Calculated properties

Crystal  Space group  System  Method  Remark  Result  expt.
Mn3C6N8S3  P-6  -  r2SCAN+rVV10, by a search for non-collinear orders  -  net moment with spins free to turn 0.00 μB per formula unit  -
Ti5VCrBi  No. 25  -  r²SCAN  -  volume 17.3 Å³ per atom  -
Pb2OI2  No. 12  -  r2SCAN+rVV10  -  net moment 0.00 μB per atom  -
orthorhombic barium cerate  No. 62  -  HSE  -  calculated least direct gap 4.18 eV; density 6.39 g/cm³; energy above competing phases -39 meV/atom  optical gap 3.1 eV (powder, onset of absorption edge, air-annealed, optical transmission), density 6.355 g/cm³ (perovskite type, X-ray cell volume)
Ce3EuErN5  P-3m1  -  r²SCAN  -  density 8.47 g/cm³; energy above competing phases 16 meV/atom; states at Fermi level 0.71 per eV per atom  -
Bi2RuO5  No. 14  -  a test of r2SCAN's magnetic order (no splitting calculated)  not an altermagnet  mean altermagnetic splitting in HSE06 0.000 eV  -
Sr2N2S  No. 131  -  a test of r2SCAN's magnetic order (no splitting calculated)  not an altermagnet  mean altermagnetic splitting in HSE06 0.000 eV  -
KMn4As3  No. 123  -  r2SCAN+rVV10  -  volume 24.0 Å³ per atom  -
Ca3MgSn2  Pmn21  no spin  r²SCAN  -  calculated band gap 0.30 eV  -
MgMo2O5  No. 63  -  r2SCAN+U  -  net moment 0.00 μB per atom  -
SrGaRuO5  C2/c  -  r²SCAN  -  lead of the best altermagnetic order over the best other -17.3 meV per magnetic atom  -
Fe9Si(10-14) surface  No. 166  -  r²SCAN  -  surface energy 2.59 J/m²  -
YScZrO5  No. 2  -  r²SCAN  -  volume 12.6 Å³ per atom  -
VWN3  No. 26  -  r2SCAN+rVV10  -  net moment 0.00 μB per atom  -
CrGe2  No. 140  -  r²SCAN  -  volume 15.6 Å³ per atom  -
Zn2MnSnO6  No. 146  -  r2SCAN+U+rVV10  -  volume 10.3 Å³ per atom  -
Sn2BiF  No. 2  -  r2SCAN+rVV10  -  net moment 0.00 μB per atom  -
LaMgNiN3  No. 129  -  r²SCAN  the magnetic order is undecided  net moment 0.19 μB per atom  -
Nb6C  C2/m  -  r²SCAN  -  net moment 0.00 μB per atom  -
MgAgBi  No. 62  -  r2SCAN+rVV10  -  density 8.01 g/cm³; energy above competing phases 69 meV/atom; cohesive energy 2.60 eV/atom; states at Fermi level 0.15 per eV per atom  -
Be13C5N2  No. 160  -  r²SCAN  -  net moment 0.00 μB per atom  -
LiSc2S3  No. 164  -  r²SCAN  -  density 3.00 g/cm³; energy above competing phases 18 meV/atom; cohesive energy 5.13 eV/atom; states at Fermi level 0.26 per eV per atom  -
Co3Rh  No. 194  -  r²SCAN  -  energy of formation 0.00 eV per atom  -
copper iron selenide (CuFeSe2)  No. 1  -  r2SCAN+rVV10  -  density 5.53 g/cm³; energy above competing phases 43 meV/atom; cohesive energy 3.94 eV/atom  CuFeSe2 (eskebornite, Pm-3m): density 5.44 g/cm³ (calculated from X-ray cell)